Calculated properties

We ran r2SCAN on HSE06 geometries on the Ga_N defect in wurtzite gallium nitride in P6_3mc, no. 186 (charge -1, spin 1/2, about Cs symmetry, nucleus: Ga with 3 N at 1.94 to 1.99 Å and 1 Ga at 2.22 Å, 2.22 Å from the atom with the most spin, mean of 2 alike) (remark: the isotropic part lacks core polarization; in a test radical the isotropic part was over 25% off the all-electron value) and found that its ⁶⁹Ga isotropic hyperfine coupling is 203 MHz and its dipolar hyperfine coupling T(⁶⁹Ga) (A∥ = A_iso + 2T) is 23.6 MHz.
We ran r2SCAN on HSE06 geometries on N on O's site in beta-Ga2O3 in C2/m (charge 0, spin 1/2, on the O site with 3 Ga at a mean 1.87 Å, about Cs symmetry, nucleus: Ga with 3 O at 1.84 to 1.87 Å and 1 N at 1.88 Å, 1.88 Å from the atom with the most spin, mean of 2 alike) (remark: the isotropic part lacks core polarization; in a test radical the isotropic part was over 25% off the all-electron value) and found that its ⁶⁹Ga isotropic hyperfine coupling is -132 MHz and its dipolar hyperfine coupling T(⁶⁹Ga) (A∥ = A_iso + 2T) is 3.23 MHz.
We ran PBEsol on HSE06 geometries on Zn on Ga's site next to interstitial H in InGaZnO4 in P2/m (Ga and Zn ordered in rows, charge +1, spin 1/2, about C1 symmetry, nucleus: Ga with 5 O at 1.85 to 2.14 Å, 1.94 Å from the atom with the most spin) (remark: the isotropic part lacks core polarization) and found that its ⁶⁹Ga isotropic hyperfine coupling is -40.3 MHz and its dipolar hyperfine coupling T(⁶⁹Ga) (A∥ = A_iso + 2T) is 0.15 MHz.